Simulation summary

[r2SCAN] CaPtO3 (#62): m_e* = 2.50 m₀
[r2SCAN] YbOsF6 (#225): N(E_F) = 0.76 per eV per atom